Computed values

[r²SCAN] InAs, substitutional Se impurity at the As site, charge +1: off-center displacement of Se = 0.00 Å
[optB88-vdW//rev-vdW-DF2] the reaction CH3CH2C(O)CHCHCHCH* + O* → CH3CHC(O)CHCHCHCH* + OH* on Ir(111) (remark: not checked against measurements): energy of reaction with all species adsorbed separately = -0.09 eV
[r2SCAN + defect scattering theory] TiSi2 (space group Cmcm, orthorhombic), F at an interstitial site (remark: not checked against measurements): orientationally averaged specific residual resistivity (dilute limit) = 45.4 μΩ cm per at.%, residual resistivity increase per at.% of defects along [100], dilute limit = 34.3 μΩ cm per at.%, b-axis residual resistivity per atomic percent in the dilute limit = 78.2 μΩ cm per at.%, specific residual resistivity along the c axis (dilute limit) = 23.6 μΩ cm per at.%
[LAK on r2SCAN geometries] amorphous InGaZnO4 of low density (4.75 g/cm³), Zn atom (bonded to 5 O; 2.93 Å from the defect) at interstitial H (charge -1; as a hydroxyl; nearest metals Zn at 2.4 Å, In at 2.5 Å, Zn at 2.5 Å, Zn at 2.9 Å and Ga at 3.1 Å) (remark: such values missed their lab check; a learned potential made the glass; metals trap two of the electrons, and in HSE06 such forms are almost never as stable as charge +1): C_Q(⁶⁷Zn) = -22.0 MHz
[HSE06-D3(BJ)//r2SCAN+rVV10] amorphous Al2O3 with 7.2 OH per 100 Å² of surface, reaction O-H* + MoCl5 → O-MoCl4* + HCl at a full inhibitor layer of (dimethylamino)trimethylsilane (bound by SiMe3(NMe2) + H* → SiC3H9* + C2H7N; 2.7 per nm²), 1.11 nm² cell (remark: not checked against measurements; one patch of a glass that a learned potential made; the slab has a lower form): E_TS relative to the separated reactants = 0.38 eV, reaction barrier from the adsorbed state = 1.21 eV, ΔE_TS, inhibited minus uninhibited surface, each at its best site = 1.82 eV, energy change of reaction from isolated reactants to adsorbed products = -0.06 eV, net reaction energy with reactants and products at infinite separation = -0.57 eV
[HSE] zinc-blende SiC, O at an interstitial site, neutral (remark: from a small supercell, whose images affect the defect strongly): minimum oxygen–carbon separation r_min = 1.40 Å, minimum oxygen–silicon separation r_min = 1.59 Å, O–Si distance to the 2nd nearest Si atom = 1.99 Å, distance from O to each of its 2nd to 3rd closest C neighbors = 2.47 Å
[HSE06 on r2SCAN geometries] amorphous oxide with a metal composition of In:Ga:Zn = 1:3:2, O atom (neighbours Ga at 1.78 Å (which has 3 O), Ga at 1.90 Å (5 O), In at 2.35 Å (5 O); 3.76 Å from the defect) at an O vacancy holding one H (charge 0; as H on metal; the missing O was bonded to 1 In, 1 Ga and 1 Zn; nearest metals Zn at 1.9 Å, In at 2.2 Å, Ga at 2.9 Å, Zn at 3.3 Å and Zn at 3.7 Å) (remark: not checked against measurements; a learned potential made the glass; this form is never the stable one in HSE06): ¹⁷O isotropic hyperfine coupling constant = -14.4 MHz, principal ¹⁷O hyperfine coupling constant of smallest magnitude = -3.9 MHz, ¹⁷O hyperfine tensor eigenvalue of second-largest magnitude = -4.4 MHz, largest-magnitude principal value of the ¹⁷O hyperfine tensor = -35.0 MHz
[rev-vdW-DF2] the reaction Ta(CH3O)5* + H* → Ta(CH3O)4* + CH3OH* on Si-terminated TaSi2(10-12) (remark: this method puts whole depositions too far uphill): energy of reaction with all species adsorbed separately = 0.37 eV
[r2SCAN-D4//ωB97X-D3(BJ)] gas-phase dissociative ionization e⁻ + HfCl3(OPh) → HfCl2(OPh) + Cl⁺ + 2 e⁻ (remark: not checked against measurements): minimum energy thermochemically required for the reaction at 0 K = 18.31 eV
[r2SCAN-D4//ωB97X-D3(BJ) (ωB97X-V for some structures)] reaction of WCl5 with SiHCl3 to form W(SiCl3)Cl4 and HCl in the gas phase (remark: not checked against measurements; strong spin-orbit coupling is left out): enthalpy of the doublet transition state relative to the separated reactants at 298 K = 113.7 kJ mol⁻¹
[r2SCAN molecular dynamics] β-Si3N4(0001) with 6.0 F and 6.0 NH per nm², recoil ejection of SiF from the surface, kick along the outward normal to the group SiF as a whole, which has 3 Si-N bonds to the surface and whose Si lies 1.28 Å below the highest atom, 1.50 nm² cell at 0 K, one trajectory after a recoil of 21.86 eV: strongest force attracting the SiF species back towards the surface = 9.38 eV/Å, outward normal displacement Δz of SiF at the force maximum = 1.03 Å, θ of ejected SiF(NH) (from the normal, on clearing the surface) = 50 °, translational kinetic energy of SiF(NH) parallel to the surface at the moment of escape = 1.14 eV, rovibrational kinetic energy of SiF(NH) as it clears the surface = 2.95 eV, total kinetic energy of the slab atoms at the moment the SiF(NH) comes clear = 2.51 eV
[transition-state theory with Eckart tunneling on ωB97M-V//ωB97X-D3(BJ)] bimolecular gas-phase exchange TiCl4 + SiH2I2 → TiCl3I + SiH2ClI (remark: not checked against measurements): log₁₀ reaction probability per collision (100 °C, high-pressure limit) = -20.1, log₁₀ reaction probability per collision (200 °C, high-pressure limit) = -17.0, log₁₀ reaction probability per collision (300 °C, high-pressure limit) = -15.0, log₁₀ reaction probability per collision (400 °C, high-pressure limit) = -13.5
[ωB97M-V/SMD//B3LYP-D4] the aqueous cleavage of the Si-H bond of Si(AsH2)(SiH3)(OH)-H (a cluster model of silicon with arsenic) by HF, 3 further explicit waters, etchant at 1 mol/L, associative path (remark: this method missed its lab check; the change with temperature is unreliable): Gibbs free energy of activation ΔG‡ at 80 °C for the greatest climb from the reactants or any previously reached minimum = 76.5 kJ mol⁻¹, log10 k (Eyring, per bond, k in s⁻¹, 80 °C, 1 M etchant) = 1.6
[harmonic transition-state theory on optB88-vdW//rev-vdW-DF2] surface reaction Al(CH3)2(ads) + WF6(ads) → Al(CH3)2F(ads) + WF5(ads) on W(110) (remark: the same calculation in rev-vdW-DF2 missed its lab check on barriers; an adsorbed state has a lower form, perhaps behind a barrier; only an estimate, as no saddle converged): log10 of the site-normalized forward rate constant in s⁻¹ at unit coverages, 200 °C = 11.9, log10 of the site-normalized forward rate constant in s⁻¹ at unit coverages, 300 °C = 11.7, log10 of the site-normalized forward rate constant in s⁻¹ at unit coverages, 400 °C = 11.7
[ωB97X-D3(BJ)] gaseous SnCl4⁻, doublet, anion of: tin tetrachloride: q_Hirshfeld(Sn) = 0.34 e, lowest Hirshfeld partial charge on any Cl atom = -0.37 e, max. Hirshfeld charge on one Cl atom = -0.31 e, Hirshfeld atomic spin population of tin = 0.41, lowest Hirshfeld atomic spin density among the Cl atoms = 0.07, highest Hirshfeld-partitioned spin population at a single Cl center = 0.22
[r2SCAN on r2SCAN+rVV10 geometries] Ru(0001) with one hcp-bound O atom per four top-layer Ru atoms (2×2 periodicity), N atom (bonded to H and 2 Si) of intact adsorbed SiMe3(NHSiMe3), coverage 0.99 per nm²: net Bader charge of the nitrogen atom in the ground state = -1.96 e, atoms-in-molecules (AIM) charge on N with the core vacancy present and its charge counted = -1.56 e, screening electrons gained by the adsorbate with the core hole (Bader count, which overstates charge transfer) = 0.33